Calculated properties

Mo4RuB4 (C2/m); r2SCAN; mean atomic volume 10.8 A^3/atom
Heusler Co2VSi; r2SCAN; mean atomic volume 11.2 A^3/atom
zinc vanadium sulfide ZnV4S8 (#216); r2SCAN; mean atomic volume 17.9 A^3/atom
Hf2TiO3 (P-62m); r²SCAN+rVV10; mean atomic volume 11.8 A^3/atom
Hf2O3Se (#11); r²SCAN+rVV10; mean atomic volume 17.7 A^3/atom
Cr2GeO5 (#2); r²SCAN+U; mean atomic volume 10.6 A^3/atom
Ba-Pt-In compound BaPt5In2 (#38); r2SCAN; mean atomic volume 20.3 A^3/atom
tantalum carbide Ta7C (#194); r2SCAN; mean atomic volume 16.9 A^3/atom